Task: estimate the transition-state theory on r²SCAN+rVV10 result for the reaction N-H* + HfCp(NMe2)3 → N-Hf(C5H5)(NMe2)2* + HNMe2 (HfCp(NMe2)3 = (cyclopentadienyl)tris(dimethylamido)hafnium) on β-Si3N4(0001) surface terminated with 6.0 Si-H and 6.0 NH groups per nm² (1.50 nm² cell, gas at 10 Pa) (remark: this method missed its lab check on sticking probabilities).
Answer: log10 of the net rate per site in s⁻¹, ignoring competing reactions (150 °C) -16.5, log10 of the net rate per site in s⁻¹, ignoring competing reactions (250 °C) -14.4, log10 of the net rate per site in s⁻¹, ignoring competing reactions (350 °C) -13.0 and log10 of the net rate per site in s⁻¹, ignoring competing reactions (450 °C) -11.9

Task: estimate the optB88-vdW//r²SCAN+rVV10 result for the reaction [C4H9S]* + Hf(NMe2)4 → NMe2* + [C4H9S]Hf(NMe2)3* (Hf(NMe2)4 = tetrakis(dimethylamido)hafnium) at a full inhibitor layer of butanethiol (bound by BuSH → C4H9S* + ½ H2; 5.9 per nm²) on bare Cu(100) (1.01 nm² cell) (remark: not checked against measurements; a product has no bond to the surface, and might desorb; a surface atom is drawn up, over an unknown barrier).
Answer: reaction energy (from the separated reactants to the adsorbed products) 0.90 eV

Task: estimate the optB88-vdW//r²SCAN+rVV10 result for the reaction Ru(EtCp)2 → C14H17Ru* + H* (by C-H scission, and then H2O leaves to the gas; Ru(EtCp)2 = bis(ethylcyclopentadienyl)ruthenium) at a full inhibitor layer of 3-hexyne (bound by hexyne + H* → C6H11*; 2.8 per nm²) on Cu2O(100) surface bearing 5.6 bridging OH groups per nm², representing the native oxide of copper (1.43 nm² cell) (remark: not checked against measurements).
Answer: reaction energy (from the separated reactants to the adsorbed products) 1.11 eV and reaction energy (from the separated reactants to the separated products) 1.10 eV

Q: What does transition-state theory on r²SCAN+rVV10 give for the reaction HfCl4 → HfCl3* + Cl* at a full inhibitor layer of butyl(dimethylamino)dimethylsilane (bound by SiMe2(nBu)(NMe2) + H* → SiC6H15* + C2H7N; 2.5 per nm²) on amorphous HfO2 film surface with an areal OH density of 6.7/nm² (1.19 nm² cell, gas at 10 Pa) (remark: not checked against measurements; from a constrained structure, not a true saddle; in the adsorbed product the ligand only bridges to the surface; one patch of a glass that a learned potential made; other bonds change too; the top may be a constrained point on the way into the layer; the top of the way in, as none of the reaction's own was located; with estimated vibrations)?
A: The log10 of the net rate per site in s⁻¹, ignoring competing reactions (150 °C) is -11.3, the log10 of the net rate per site in s⁻¹, ignoring competing reactions (250 °C) is -9.5 and the log10 of the net rate per site in s⁻¹, ignoring competing reactions (350 °C) is -8.2.

Q: What does rev-vdW-DF2//r²SCAN+rVV10 give for the reaction O-H* + Hf(NMe2)4 → O-Hf(NMe2)3* + HNMe2 (Hf(NMe2)4 = tetrakis(dimethylamido)hafnium) at a full inhibitor layer of (dimethylamino)dimethyl(octyl)silane (bound by SiMe2(nOct)(NMe2) + H* → SiC10H23* + C2H7N; 2.8 per nm²) on amorphous SiO2 film surface with an areal OH density of 4.1/nm² (1.45 nm² cell) (remark: not checked against measurements; a higher saddle may lie on the way; an unconfirmed saddle; one patch of a glass that a learned potential made; the slab has a lower form)?
A: The transition-state energy (relative to the separated reactants) is 2.06 eV and the activation barrier (from the adsorbed state) is 2.94 eV.

Q: What does transition-state theory on r²SCAN+rVV10 give for the reaction Ru(tmm)(CO)3 → Ru(tmm)(CO)2* + CO (Ru(tmm)(CO)3 = tricarbonyl(trimethylenemethane)ruthenium) on silicon (100)-(2×1) surface in which every dimer carries one NH2 group and one hydrogen atom (NH2 always on the same side of the row) (1.18 nm² cell, gas at 10 Pa) (remark: this method missed its lab check on sticking probabilities)?
A: The log10 of the net rate per site in s⁻¹, ignoring competing reactions (150 °C) is -15.2, the log10 of the net rate per site in s⁻¹, ignoring competing reactions (250 °C) is -12.3, the log10 of the net rate per site in s⁻¹, ignoring competing reactions (350 °C) is -10.3 and the log10 of the net rate per site in s⁻¹, ignoring competing reactions (450 °C) is -8.8.

Q: What does transition-state theory on rev-vdW-DF2//r²SCAN+rVV10 give for the reaction MoCl5 → MoCl4* + Cl* at a full inhibitor layer of aniline (bound by aniline → C6H6N* + ½ H2; 4.0 per nm²) on O-precovered Ru(0001) (θ = 0.25 ML, hcp hollows, 2×2 structure) (1.76 nm² cell, gas at 10 Pa) (remark: not checked against measurements; each molecule is taken to wait as the bound ion; from a constrained structure, not a true saddle; the adsorbed precursor is ionized, so this holds only at about one per cell; the product can fall back, so it assumes a further step that takes 1 s; the top may be a constrained point on the way into the layer; with estimated vibrations)?
A: The log10 of the net rate per site in s⁻¹, ignoring competing reactions (250 °C) is -7.7, the log10 of the net rate per site in s⁻¹, ignoring competing reactions (400 °C) is -9.1 and the log10 of the net rate per site in s⁻¹, ignoring competing reactions (550 °C) is -10.0.

Q: What does transition-state theory on optB88-vdW//r²SCAN+rVV10 give for the reaction O-[C3H9Si]* + Hf(NMe2)4 → O-Hf(NMe2)3* + [C3H9Si]NMe2 (Hf(NMe2)4 = tetrakis(dimethylamido)hafnium) at a full inhibitor layer of (dimethylamino)trimethylsilane (bound by SiMe3(NMe2) → SiC3H9* + C2H6N*; 1.1 per nm²) on 0.50 ML O/Mo(110) in the (2×1) phase (3-fold hollow sites) (1.82 nm² cell, gas at 10 Pa) (remark: not checked against measurements; from a constrained structure, not a true saddle; the top is only an upper limit; the top may be a constrained point on the way into the layer; with estimated vibrations)?
A: The log10 of the rate constant of the reaction from the adsorbed state in s⁻¹ (250 °C) is -13.8.

Task: estimate the HSE06-D3(BJ)//r²SCAN+rVV10 result for the reaction MoCl5 → MoCl4* + Cl* (opening one of the surface's Si-Ge bonds) on Si0.5Ge0.5(100)-(2×1) slab with one H adsorbed on each atom of the surface dimers (1.22 nm² cell) (remark: r2SCAN+rVV10 missed its lab check on barriers; a higher saddle may lie on the way; its electronic state is in doubt; one random arrangement of the alloy; other bonds change too).
Answer: activation barrier (from the adsorbed state) 0.73 eV and transition-state energy (relative to the separated reactants) -0.34 eV

Task: estimate the transition-state theory on r²SCAN+rVV10 result for H2 adsorbed on amorphous Al2O3 with 7.2 OH per nm², carrying the product of O-H* + MoO2Br2 → O-MoO2Br* + HBr (1.11 nm² cell) (remark: not checked against measurements; one patch of a glass that a learned potential made; the slab has a lower form).
Answer: Arrhenius activation energy of molecular desorption (250 °C) 0.02 eV, log10 of the prefactor of molecular desorption in s⁻¹ (250 °C) 13.2, log10 of the rate constant of molecular desorption in s⁻¹ (150 °C) 12.9, log10 of the rate constant of molecular desorption in s⁻¹ (250 °C) 12.9, log10 of the rate constant of molecular desorption in s⁻¹ (350 °C) 13.0 and log10 of the rate constant of molecular desorption in s⁻¹ (450 °C) 13.0

Q: What does r²SCAN+rVV10 give for the reaction Mo(cht)(CO)3 → C10H7MoO3* + H* (by C-H scission, and then H2O leaves to the gas, taking the surface's OH with it; Mo(cht)(CO)3 = tricarbonyl(cycloheptatriene)molybdenum) on wurtzite CoO(0001) with 5.7 bridging OH per nm² (a model of cobalt's native oxide) (1.40 nm² cell)?
A: The length of the new H-O bond in the product is 0.96 Å and the length of the new C-Co bond in the product is 2.00 Å.

Q: What does r²SCAN+rVV10 give for the reaction C6H6N* + H2 → aniline + H* at a full inhibitor layer of aniline (bound by aniline → C6H6N* + H*; 4.5 per nm²) on bare C54-TiSi2(001) slab (1.57 nm² cell) (remark: the slab has a lower form)?
A: The H-N distance at the transition state (a bond that the reaction forms) is 1.54 Å, the H-H distance at the transition state (a bond that the reaction breaks) is 0.88 Å, the N-Ti distance at the transition state (a bond that the reaction breaks) is 2.07 Å, the lower bound on the transition state's imaginary frequency is 758 cm-1 and the zero-point correction to the transition-state energy (relative to the separated reactants) is 0.10 eV.